Calculated properties

DFT (r2SCAN) gives LaFe2Ge2 [I4/mmm] a saturation magnetization of 0.69 T and a P(EF) of -41 %.
r²SCAN+rVV10 predicts that La2Sb [I4/mmm] has a saturation magnetization of 0.098 T and a P(EF) of -12 %.
DFT (r2SCAN) gives rutile CrO2 [P42/mnm] a saturation magnetization of 0.83 T and a P(EF) of 100 %. Measurements on it find a saturation magnetisation of 0.647 T (rutile, 293 K).
DFT (r2SCAN) predicts that Sr4IrO6 [R-3c] has a saturation magnetization of 0.072 T.
DFT (r2SCAN) predicts that Ce2Ti2O5S2 [I4/mmm] has a saturation magnetization of 0.12 T and a P(EF) of 78 %.
r²SCAN+U predicts that SnV3O8 [P1] has a saturation magnetization of 0.28 T.
DFT (r2SCAN) gives BaZnF5 [Immm] a saturation magnetization of 0.093 T and a P(EF) of -100 %.